| Crystal | Symmetry | Method | Atomic volume [Å^3/atom] |
|---|---|---|---|
| Al2S2Te | I41md | HSE06 hybrid DFT | 26 |
| HfS2 | R-3m | r2SCAN+D3(BJ) | 23 |